Simulation summary

r2SCAN+rVV10 run on BCl3 adsorbed on hydroxylated α-Al2O3(0001), with 5.1 terminal OH and 5.1 bridging OH per nm², coverage 0.73 per nm², intact (remark: not checked against measurements; at best metastable, as a reacted form is lower in r2SCAN+rVV10) finished: adsorbate binding energy Eb (more negative = stronger binding) = -1.38 eV